First-principles data

AM05 run on ordered In₀.₅Ga₀.₅AlO₃ [Cm, no. 8] (remark: doubtful: the cell and its end members may not have kept one structure) finished: energy of mixing from GaAlO3 and InAlO3 in the C2/m structure = 47.30 meV/atom